HISS run on Ga2InAg in P4/mmm, neutral In-on-Ag antisite defect, 32-atom cell finished: DOS within ~0.4 eV of E_F = 0.305 states/eV per atom
HSE06 run on calcium metavanadate in C2/m, Ga at the vanadium position, 1 in 6 finished: calculated HOMO-LUMO gap = 2.504 eV, cell spin magnetic moment = 2 Bohr magnetons, maximum local spin moment = 0.843 Bohr magnetons
GAM run on Pb2Cs2STe2 in C2/m, (010) facet, 13.1 Å film finished: ionization energy = 3.13 eV
HSE12s run on Pb3Ca5 in P63/mcm, (10-11) facet, 13.0 Å film (remark: doubtful: it includes the strain energy of another functional's geometry) finished: specific surface energy = 0.58 J/m^2
EAM (force field) run on Au5Ag2Al in Pbam, (100) surface, 8.4 Å film finished: specific surface energy = 1.22 J/m^2
rVV10 run on BS2 in P21/c, Zn substituting for B (site 2 of 2), 1 in 8 finished: cell spin magnetic moment = 0.998 Bohr magnetons, maximum local spin moment = 0.234 Bohr magnetons
PET-MAD-S 1.6 (machine-learned potential) run on ordered In0.5Ga0.5Sb in Pmc21 finished: volume = 31.9 Å^3/atom
PBEsol+D3(BJ) run on Al2MgSe4 in I-4, neutral interstitial Al, 35-atom cell, from the pure elements (remark: doubtful: it includes the strain energy of another functional's geometry) finished: formation enthalpy = 2.70 eV
r2SCAN run on ordered Mg0.2Hg0.8Se0.2Te0.8 in Imm2, (100) facet, 4.6 Å film finished: specific surface energy = 0.16 J/m^2
r2SCAN run on AuLaN in P4/nmm, (100) facet, 7.3 Å film finished: work function Φ = 2.98 eV
HSE12s run on BSeS in P-1, As substituting for Se, 1 in 12 finished: calculated widest band gap in the vicinity of the Fermi level = 1.196 eV, calculated HOMO-LUMO gap = 1.194 eV, cell spin magnetic moment = 1 Bohr magnetons, maximum local spin moment = 0.223 Bohr magnetons
vdW-DF-cx run on ordered CdS0.5Se0.5 in I-42d, (110) facet, 8.4 Å film finished: ionization energy = 5.91 eV
r2SCAN run on Sc4Ru3Rh in Fmmm finished: volume = 16.4 Å^3/atom
vdW-DF2 run on ZnCd2Te3 in Cc, (010) facet, 13.5 Å film finished: E_vac − E_CBM = 4.44 eV
PBEsol run on ordered Cd0.8Zn0.2S0.8Te0.2 in I-4m2 finished: compression modulus = 59 GPa
PBEsol run on PbLiBr3 in P21/m, Ga at the Pb position, 1 in 6 (remark: doubtful: it relaxed to a cell whose proportions differ from the given one's by over 8%) finished: substitutional energy = 1.28 eV